gaseous TiCl(OMe)2, name: chlorodimethoxotitanium | binary-encounter-Bethe (BEB) theory on Hartree-Fock orbitals with an ωB97M-V threshold (remark: not checked against measurements; Hartree-Fock's electronic state may differ from DFT's) | total electron-impact ionization cross section at 50 eV: 14.8 Å² | total electron-impact ionization cross section at 70 eV: 15.8 Å² | total electron-impact ionization cross section at 100 eV: 15.6 Å² | total electron-impact ionization cross section at 200 eV: 12.7 Å² | total electron-impact ionization cross section at 500 eV: 7.62 Å² | total electron-impact ionization cross section at 1000 eV: 4.66 Å²